Simulation summary

Nb2S (C2/m), Se substituting for S (site 1 of 2), 1 in 12 by r2SCAN+SOC -> DOS within ~0.4 eV of EF 0.539 states/eV per atom
tetragonal Ga4AsSb3 (P-4m2), neutral arsenic interstitial, calculated in a cell of 32 atoms by r2SCAN -> largest displacement of a host atom 1.181 angstrom
zinc-blende CdS (F-43m), C substituting for S, 1 in 16 by HSE06 (remark: doubtful: it includes the strain energy of another functional's geometry) -> substitutional energy 7.1 eV
monoclinic Sr2AgB2S6 (C2/m) by PET-OMAD-S (machine-learned potential) -> volume 21 A^3/atom